DFT results

| crystal | symmetry | system | method | enthalpy relative to the R3m phase [meV per atom] |
|---|---|---|---|---|
| monoclinic ZnSiN$_{2}$ | P2$_{1}$/c | 5 GPa | r2SCAN | -219.4 |